DFT results

Crystal, Symmetry, Case, Theory, Remark, Result, measured
Ra2HCl2F, P4/nmm, -, the RPA on formation and cohesion (on r²SCAN's orbitals), -, ΔE_f^RPA -2.64 eV atom⁻¹; atomisation energy per atom within the random phase approximation (RPA) 4.00 eV atom⁻¹, -
ZrFe5Si3, P4/mmm, -, r²SCAN, -, compression modulus 166 GPa, -
LaMnB, P4/nmm, -, r²SCAN, -, shear modulus of elasticity 25 GPa; elastic modulus 64 GPa, -
Mn3GaC, Pm-3m, -, r²SCAN, -, E_f -0.2 eV atom⁻¹, -
ordered Mg0.5Cd0.5TiO3, R3, -, r²SCAN, -, net magnetic moment μ 0.0 μ_B/atom, -
LiNi2H3P4O14, Cc, -, r²SCAN+U, -, E_f -2.1 eV atom⁻¹, -
Cd3SiO5, P-43m, (110) surface, r²SCAN, -, surface energy 0.9 J m-2, -
AgCdAlTe3, Cc, -, G0W0 with spin-orbit coupling, -, theoretical band gap 1.8 eV, -
CeNi4Ga, Cmmm, -, r²SCAN, the magnetic order is undecided, net magnetic moment μ 0.0 μ_B/atom, -
NiAs-type BaO, -, -, AFQMC on cohesion (with the RPA's size correction), -, AFQMC atomization energy per atom 5.078 eV atom⁻¹; relative correlation contribution to the cohesive energy 41 %, "BaO (Fm-3m): cohesive energy 241 kcal/mol, or 5.23 eV per atom (298 K)"
AgCuCdSiS4, Pc, -, HSE06+D3, -, V/N 20 Å^3/atom, -
In2Se2S, I41md, -, r²SCAN, -, compression modulus 19 GPa, -